- polar orthorhombic (Pca21) ZrO2 with Gd on 3.12% of the cation sites, Sc on 3.12% of the cation sites and compensating vacancies on 1.56% of the O sites, stress-free, one quasi-random Zr30GdScO63 cell, uniform polarization reversal with the polar and spacer layers swapping roles: r²SCAN (remark: the same calculation in r2SCAN+rVV10 missed its lab check; real films switch at far lower fields) ideal coercive field from the steepest point of the switching energy profile, forward 8.4 MV/cm, intrinsic coercive field from the maximum slope of the switching path, backward 5.7 MV/cm